Computed values

low quartz (SiO2), complex of carbon replacing silicon and the hydrogen interstitial, charge +1, C1 symmetry, local vibrational mode: the 2nd highest of 6 by PBEsol at r²SCAN's lattice (remark: its lab check passed, but had no case like this) → harmonic wavenumber 1522 cm-1
Si(001)-(2×1) slab with the remaining surface sites passivated by hydrogen, band of the scissor of SiH2 bonded to C and Cl (one mode per cell) at the reacting site after the step SiH2Cl2(g) → SiH2Cl* + Cl* (at the two atoms of one dimer (bare Si and bare C)), 2.4 nm² cell by r²SCAN+rVV10 (remark: the product may have lower forms) → harmonic wavenumber 951 cm-1, harmonic wavenumber with D in place of H 685 cm-1
baddeleyite-type HfO2, complex of carbon replacing oxygen and lutetium replacing hafnium, charge +2, at a 3-fold site of O, C1 symmetry, local vibrational mode: the highest of 2, mainly a stretch of O-C by DFT-r2SCAN (remark: its lab check passed, but had no case like this) → harmonic wavenumber 1074 cm-1, harmonic wavenumber (¹³C in place of ¹²C at the defect's C) 1048 cm-1, harmonic wavenumber (¹⁸O in place of ¹⁶O at an O 1.37 Å from the defect's C) 1054 cm-1
GaN, complex of aluminum replacing gallium and the hydrogen interstitial, charge -1, Cs symmetry, local vibrational mode: the highest of 6 by RPBE at r²SCAN's lattice → harmonic wavenumber 1515 cm-1
hydroxyl-terminated α-Al2O3(0001) (15.3 μ-OH/nm²), band of the Hf-O stretch of O bonded to two Al and Hf (mixed with the skeletal bend at Al bonded to six O; Al-O stretch of O bonded to two Al and Hf; one mode per cell) at the reacting site after the step O-H* + HfI4 → O-HfI3* + HI, 1.4 nm² cell by DFT-PBEsol (remark: such values missed their lab check in r2SCAN+rVV10; the product may have lower forms) → harmonic wavenumber 752 cm-1
beta-Si3N4 (space group P6_3/m, no. 176), complex of carbon replacing silicon and carbon replacing silicon, charge +1, Cs symmetry, local vibrational mode: the 2nd highest of 5 by PBEsol at r²SCAN's lattice → harmonic wavenumber 1212 cm-1